Computed values

Within HSE06, Sr$_6$SiGeN$_6$ [#146] (remark: doubtful: it includes the strain energy of another functional's geometry) is found to have an excess enthalpy over a mechanical mixture of R$\bar{3}$ Sr$_3$GeN$_3$ and R$\bar{3}$ Sr$_3$SiN$_3$ of -6.957 meV atom⁻¹.